Simulation summary

Compound; System; Method; Remark; Result
acid hydrolysis of the Si–N bond in the silicon nitride cluster model SiF3-NHSi(NH2)3 by H3O⁺ in aqueous solution; extra explicit waters: 3, etchant: 1 M, mechanism: associative; ωB97M-V/SMD//B3LYP-D4; this method missed its lab check; "electronic energy of the third intermediate relative to the separated reactants (adduct) -117.4 kJ/mol; electronic energy of the fourth transition state relative to the separated reactants (Si-N breaks) -105.8 kJ/mol; electronic energy of the product complex relative to the separated reactants -148.3 kJ/mol"
Ti-O cleavage reaction in the wet etch of Ti silicate by aqueous HF2⁻ (model cluster TiF3-OSi(OH)3); with 3 extra explicit water molecules and 1 M etchant, route where the new group first attaches to the metal; ωB97M-V/SMD//B3LYP-D4; "this method missed its lab check; includes the metal's uptake of water; the metal may hold too few waters; forms with a further bridge, which can be much lower, were left out"; "electronic energy of the third intermediate relative to the separated reactants (with the bond whole and a new group other than water on the metal) -167.2 kJ/mol; electronic energy of the fourth transition state relative to the separated reactants (Ti-O breaks) -135.8 kJ/mol; electronic energy of the product complex relative to the separated reactants -168.8 kJ/mol"